Simulation summary

formula & symmetry & theory & result & experiment \\
\hline
Fe3ZnN & Pm-3m & revTPSS & theoretical density 7.78 g/cm^3; Fermi-level density of states 0.89 per eV per atom & - \\
Cr1 Mg1 O12 P4 & C2/c, monoclinic & r²SCAN+U & theoretical density 2.99 g/cm^3; energy relative to the most stable decomposition products 35 meV atom⁻¹ & - \\
zirconium vanadium sulfide ZrV$_2$S$_5$ & C2/m, monoclinic & r²SCAN+rVV10 & theoretical density 3.87 g/cm^3; energy relative to the most stable decomposition products 52 meV atom⁻¹; cohesive energy per atom 5.31 eV atom⁻¹; Fermi-level density of states 0.28 per eV per atom & - \\
barium nickel aluminum nitride Ba$_2$NiAlN$_3$ & Pca2$_1$, orthorhombic & DFT (r2SCAN) & theoretical density 5.36 g/cm^3; energy relative to the most stable decomposition products 52 meV atom⁻¹; cohesive energy per atom 4.68 eV atom⁻¹ & - \\
manganese palladium arsenide Mn$_2$Pd$_4$As & P$\bar{4}$m2, tetragonal & DFT (r2SCAN) & theoretical density 9.09 g/cm^3; energy relative to the most stable decomposition products 107 meV atom⁻¹; cohesive energy per atom 4.05 eV atom⁻¹; Fermi-level density of states 0.47 per eV per atom & - \\
HfS2 & P63/mmc & r²SCAN+rVV10 & theoretical density 6.02 g/cm^3; energy relative to the most stable decomposition products 244 meV atom⁻¹; cohesive energy per atom 5.84 eV atom⁻¹ & HfS2 (P-3m1): density = 6.03 g/cm³ \\
B1 C2 N1 & P$\bar{6}$m2, hexagonal & r²SCAN+rVV10 & theoretical density 2.34 g/cm^3; cohesive energy per atom 7.32 eV atom⁻¹; Fermi-level density of states 0.00 per eV per atom & - \\
manganese iron boride MnFeB$_2$ & Pmmn, orthorhombic & DFT (PBEsol) & theoretical density 6.98 g/cm^3; energy relative to the most stable decomposition products 9 meV atom⁻¹; Fermi-level density of states 0.68 per eV per atom & - \\
tin silicide SnSi$_5$ & P4/nmm, tetragonal & DFT (r2SCAN) & theoretical density 2.59 g/cm^3; energy relative to the most stable decomposition products 306 meV atom⁻¹; cohesive energy per atom 4.13 eV atom⁻¹; Fermi-level density of states 0.05 per eV per atom & - \\
Mg2V3S5 & P-6m2 & DFT (r2SCAN) & theoretical density 3.63 g/cm^3; energy relative to the most stable decomposition products 23 meV atom⁻¹; cohesive energy per atom 4.66 eV atom⁻¹ & - \\
KBi$_2$ intermetallic & C2/m, monoclinic & r²SCAN+rVV10 & theoretical density 6.61 g/cm^3; cohesive energy per atom 2.32 eV atom⁻¹; Fermi-level density of states 0.03 per eV per atom & - \\
Bi6 Ca15 Cr1 Mn2 N6 & P4/mmm, tetragonal & r²SCAN+rVV10 & theoretical density 5.35 g/cm^3; energy relative to the most stable decomposition products 35 meV atom⁻¹; cohesive energy per atom 4.03 eV atom⁻¹; Fermi-level density of states 0.07 per eV per atom & - \\
Al2SnSi2 & Pmm2 & DFT (r2SCAN) & theoretical density 3.67 g/cm^3; energy relative to the most stable decomposition products 64 meV atom⁻¹; cohesive energy per atom 3.89 eV atom⁻¹; Fermi-level density of states 0.23 per eV per atom & - \\
molybdenum selenide MoSe & I4/mmm, tetragonal & r²SCAN+rVV10 & theoretical density 7.15 g/cm^3; energy relative to the most stable decomposition products 368 meV atom⁻¹; cohesive energy per atom 4.55 eV atom⁻¹; Fermi-level density of states 0.38 per eV per atom & - \\
copper selenide CuSe & P$\bar{3}$m1, trigonal & r²SCAN+rVV10 & theoretical density 6.10 g/cm^3; cohesive energy per atom 3.61 eV atom⁻¹; Fermi-level density of states 0.511 per eV per atom & CuSe (P63/mmc): density = 5.99 g/cm³ (298 K), cohesive energy = 603 kJ/mol (heats of formation) \\
C2 Li2 Mg1 O6 & R$\bar{3}$, rhombohedral & DFT (r2SCAN) & theoretical density 2.63 g/cm^3; energy relative to the most stable decomposition products 18 meV atom⁻¹; cohesive energy per atom 5.47 eV atom⁻¹ & - \\